Simulation summary

a-HfO2 with OH coverage of 6.7 nm⁻², C atom (in C12H33HfN4; bonded to 2 H, N and C; C-N 1.48 Å, C-C 1.51 Å) of reacted Hf(NEtMe)4 (turned into C12H33HfN4 (with H from the slab, on O)), areal coverage of 0.42 per square nanometer | HSE06 ΔSCF on r2SCAN+rVV10 geometries (remark: not checked against measurements; one small patch, and a learned potential made the glass; other products may be lower) | core-level C 1s binding-energy shift (relative to C bonded to 2 H, N and C in gaseous Hf(NEtMe)4) -0.40 eV
amorphous SnO2, reaction Sn-O + NH3 → Sn-NH2 + H-O of one molecule with one Sn-O bond, at one 2.07 Å bond picked as typical, with the attacked Sn bonded to 5 O, and the leaving O to 3 Sn at angles of 113° and 128° to the bond | PBE0-D3(BJ) on r2SCAN+rVV10 geometries (remark: barely checked against measurements; a learned potential made the glass; other bonds change too; probably about 0.2 eV too low, to judge by coupled cluster on molecules; the search is unsure in glasses with a metal; the attacked bond doesn't fully break; includes a lasting rearrangement of the glass) | transition-state energy (relative to the free gas and the empty glass) 2.51 eV
amorphous 2:1:3 indium-gallium-zinc oxide, O atom (of a hydroxyl; neighbours In at 2.15 Å (which has 6 O), In at 2.17 Å (5 O), In at 2.40 Å (6 O); H at 0.994 Å; 0.99 Å from the defect) at interstitial H (charge +1; as a hydroxyl; nearest metals In at 2.6 Å, Ga at 2.6 Å, In at 2.7 Å, In at 3.1 Å and In at 3.2 Å) | HSE06 ΔSCF on r2SCAN geometries (remark: a learned potential made the glass; includes a lasting rearrangement of the glass; without the cell's charged background, about 0.2 eV higher per unit of positive charge) | core-level O 1s binding-energy shift (relative to its element's mean in the defect-free film) 1.27 eV
dissociation of adsorbed cyclo[C(CH3)(SiH3)CHCHCHCH] into adsorbed MeCp and adsorbed SiH3 on Si-terminated HfSi(210), with axes b < c < a | rev-vdW-DF2 (remark: not checked against measurements) | reaction energy (each species adsorbed separately) -0.79 eV
water-solvated [Mo(C6H5O7)(H2O)3] complex, octahedral, quartet, ligand bound by 1 alcohol O and 2 carboxyl O, protonated at carboxyl O; ligand, in any protonation state: citrate | B3LYP-D4/C-PCM with no outer waters | O-H bond length of the most positive H 0.972 Å | zero-point energy 503.7 kJ/mol | coordination number of Mo 6
amorphous In-Zn oxide (In:Zn = 2:1), Zn atom (bonded to 4 O and 1 H; to 5 O without the defect; 2.21 Å from the defect) at an O vacancy holding two H (charge +2; as one H on metal and a hydroxyl; the missing O was bonded to 2 In and 2 Zn; nearest metals Zn at 2.2 Å, In at 2.2 Å, Zn at 2.3 Å, In at 2.6 Å and In at 2.9 Å) | HSE06 on r2SCAN geometries (remark: such values missed their lab check; a learned potential made the glass; includes a lasting rearrangement of the glass) | quadrupole coupling C_Q of ⁶⁷Zn 18.1 MHz
a-Ga-Zn-O (cation ratio Ga:Zn = 5:1), Ga atom (neighbours O at 1.82, 1.83 and 1.85 Å; H at 1.58 Å; nearest metal Ga at 3.07 Å; 1.58 Å from the defect) at an O vacancy holding one H (charge +1; as H on metal; the missing O was bonded to 3 Ga; nearest metals Ga at 1.9 Å, Ga at 2.0 Å, Ga at 2.1 Å, Ga at 3.0 Å and Ga at 3.5 Å) | r2SCAN (remark: not checked against measurements; a learned potential made the glass; without the cell's charged background, about 0.2 eV higher per unit of positive charge; with the core hole its sign may differ) | initial-state Ga 1s binding-energy shift (relative to its element's mean in the defect-free film) -0.35 eV | initial-state Ga 1s binding-energy shift (relative to the same atom without the defect) 0.09 eV
bare β-Si3N4(0001), C atom (bonded to H and 2 C, and to Si of the surface) of intact adsorbed Ru(EtCp)2, coverage 0.67 per nm² | HSE06 ΔSCF on r2SCAN+rVV10 geometries (remark: not checked against measurements; the surface is metastable, as it has a lower form; partly dissociated, with a bond stretched by over 18%) | core-level C 1s binding-energy shift (relative to C bonded to H, 2 C and Ru in gaseous Ru(EtCp)2, 1.43, 1.43 and 2.18 Å from its heavy neighbours) -0.24 eV
monoclinic zirconia, complex of hydrogen at an interstitial site and substitutional aluminum on the zirconium site, charge -1, spin 1/2, about C1 symmetry, nucleus: Zr with 7 O at 2.07 to 2.32 Å, 3.32 Å from the atom with the most spin | r2SCAN on HSE06 geometries (remark: hardly checked against measurements for such a metal; this charge is never the stable one; much of the isotropic part may be the PAW potential's error; the isotropic part is numerically unsure by about 3 MHz; the orbital term is left out, and may be large; the isotropic part lacks core polarization; in a test radical the isotropic part was over 25% off the all-electron value) | isotropic ⁹¹Zr hyperfine coupling a 14.6 MHz
tantalum disilicide (space group P6_222, #180), substitutional gallium on the tantalum site, Δμ_i ≤ 0 and vacancy E_f ≥ 0 as the only bounds on the rich limits, no limits from other compounds | RPBE on r2SCAN geometries (remark: not checked against measurements) | solution energy (Ta-rich, Ga from bulk Ga) 4.06 eV | solution energy (Si-rich, Ga from bulk Ga) 2.72 eV
Cl substitution for Ru at the coincidence-lattice interface between RuAl(110) and O-terminated α-quartz SiO2(0001), area per solute 1.26 nm², supercell with 10:6 surface cells, rotation angle 0°, in-plane strains in SiO2 of 1.1% and -1% | PBEsol (remark: the same calculation in r2SCAN missed its lab check; an idealized interface, with no sites tried inside the SiO2; the partner has distorted; the interface was relaxed in a higher electronic state; the conductor would break within itself first; the fracture surfaces are metastable; the bare oxygen-rich face may have a lower form) | Rice-Wang change in the work of separation per solute atom (negative if embrittling) (solute on the RuAl fracture surface) -0.10 eV
amorphous Ga-Zn oxide (Ga:Zn = 1:1), Zn atom (bonded to 4 O at 1.94 to 2.01 Å) (the lower in coupling of 2 such), defect-free, quenched sample 8 | LAK on r2SCAN geometries (remark: such values missed their lab check; a learned potential made the glass) | quadrupole coupling C_Q of ⁶⁷Zn -14.0 MHz
trinickel silicide (space group Pm-3m, #221), substitutional calcium on the silicon site | optB86b-vdW on r2SCAN geometries (remark: not checked against measurements) | solution energy (against bulk Ca and bulk Si) 2.86 eV
amorphous 2:3:1 indium-gallium-zinc oxide, O atom (bonded to 2 In and 2 Zn; 3.14 Å from the defect) at an O vacancy with one H 2.5 Å away (charge -1; as H on metal; the missing O was bonded to 2 Ga and 1 Zn; the metals nearest to the vacant site are Ga at 1.4 Å, Zn at 1.6 Å, Ga at 2.9 Å, Ga at 3.4 Å and Zn at 3.4 Å) | HSE06 on r2SCAN geometries (remark: such values missed their lab check; a learned potential made the glass; metals trap two of the electrons, and in HSE06 such forms are almost never as stable as charge +1) | quadrupole coupling C_Q of ¹⁷O -2.33 MHz
amorphous 10:1:1 indium-gallium-zinc oxide, O atom (neighbours Ga at 1.89 Å (which has 3 O), In at 2.14 Å (5 O), In at 2.29 Å (5 O), In at 2.29 Å (6 O); 2.27 Å from the defect) at an O vacancy (charge 0; the missing O was bonded to 2 In and 1 Ga; nearest metals Ga at 1.5 Å, In at 1.6 Å, In at 2.3 Å, In at 3.2 Å and In at 3.5 Å), broadening of 1 eV, energy axis shifted so the ZnO peak matches experiment | LAK with a full core hole on r2SCAN geometries (remark: not checked against measurements; a learned potential made the glass) | peak cross-section of the O K-edge absorption (1st of 3 peaks) 0.98 Mb | peak cross-section of the O K-edge absorption (2nd of 3 peaks) 0.53 Mb | peak cross-section of the O K-edge absorption (3rd of 3 peaks) 0.41 Mb
clean AlN (10-10), reaction Mg(C5H5)2(g) → MgC5H5* + C5H5* (dissociative adsorption; MgC5H5 goes to the Al atom and C5H5 to the N atom) at two top atoms that face each other across a trough (bare Al and bare N), 1.23 nm² simulation cell | RPBE//r2SCAN+rVV10 (remark: r2SCAN+rVV10 missed its lab check on barriers; a higher saddle may lie on the way; a lower path may exist; crowded by its periodic images; the saddle covers only part of the step) | activation barrier (from the adsorbed state) 3.28 eV | transition-state energy (relative to the separated reactants) 1.89 eV